Compound & Case & Theory & Remark & Piezoelectric constant e33 [C/m²] & Piezoelectric constant e31 [C/m²] & Piezoelectric constant e15 [C/m²] & Piezoelectric constant e31,f of a clamped film [C/m²] \\
\hline
w-AlN with Mg at 18.8% of the metal sites and charge-balancing vacancies at 6.25% of the N sites & stress-free, one quasi-random Al39Mg9N45 cell, single domain & PBEsol & not checked against measurements & 1.98 & -0.58 & -0.34 & -1.46 \\